Calculated properties

| Formula | Space group | Case | Functional | Remark | Result |
|---|---|---|---|---|---|
| BaCo₂As₂ (101) surface | I4/mmm | slab thickness = 3.7 Å | PBEsol | - | vacuum work function 4.27 eV |
| ferroelectric LiTaO₃ (112̄0) surface | R3c | slab thickness = 7.7 Å | vdW-DF-C09 | doubtful: it includes the strain energy of another functional's geometry | surface energy per unit area 1.70 J/m² |
| LiAlO2 | P4/mmm | - | MACE-MPA-0 (machine-learned potential) | - | compression modulus 188 GPa |
| KLiAg₆Se₄ | Cm | - | PBEsol | - | DOS within ~0.4 eV of EF 0.072 states/eV per atom |